First-principles data

When KAuSeS (space group I4/m) is calculated with SCAN (remark: doubtful: it includes the strain energy of another functional's geometry), the formation energy per atom is -0.7 eV/atom.
We ran DFT-r2SCAN on L12 YTl3 and found that its formation energy per atom is -0.3 eV/atom.
We ran DFT-PBEsol on Zr2FePtSbAs (space group Cc) and found that its formation energy per atom is -0.9 eV/atom.
When scandium(III) selenide (space group P-3m1) is calculated with PET-OMAD-S+D3(BJ) (machine-learned potential), the formation energy per atom is -1.7 eV/atom.
We ran r2SCAN+D3(BJ) on Sr2PdTeO6 (space group C2/m) and found that its formation energy per atom is -2.0 eV/atom.
We ran DFT-PBEsol on La2NSeF (space group C2/m) and found that its formation energy per atom is -2.4 eV/atom.
We ran DFT-PBEsol on Cs2Mg2Zn6As5P (space group Fmm2) and found that its formation energy per atom is -0.4 eV/atom.
We ran DFT-r2SCAN on KRhSe2 (space group R3m) and found that its formation energy per atom is -0.9 eV/atom.
When Zr4Au4AlGa3 (space group P-43m) is calculated with rMS-RPBEl (remark: doubtful: it includes the strain energy of another functional's geometry), the formation energy per atom is -0.7 eV/atom.
We ran DFT-r2SCAN on Ta2PtAl3 (space group P63/mmc) and found that its formation energy per atom is -0.7 eV/atom.
We ran r2SCAN+D3(BJ) on InGaAl4Sb6 (space group Cm) (remark: doubtful: it includes the strain energy of another functional's geometry) and found that its formation energy per atom is -0.2 eV/atom.
When Zr8Sn2C4SbAs (space group Imm2) is calculated with MACE-MPA-0 (machine-learned potential), the formation energy per atom is -0.9 eV/atom.
We ran DFT-HSE06 on Ga2Sn2Bi (space group P4/mbm) (remark: doubtful: it includes the strain energy of another functional's geometry) and found that its formation energy per atom is 0.1 eV/atom.
We ran DFT-HSE06 on Fe15GaAl4 (space group P4/mmm) (remark: doubtful: it relaxed to a cell whose proportions differ from the given one's by over 8%) and found that its formation energy per atom is -0.2 eV/atom.
When ZrAuAl2 (space group Cmcm) is calculated with PET-OMat-S (machine-learned potential), the formation energy per atom is -0.6 eV/atom.
When Ti3RhCo5Ir3 (space group P2/m) is calculated with PET-OMat-S (machine-learned potential), the formation energy per atom is -0.5 eV/atom.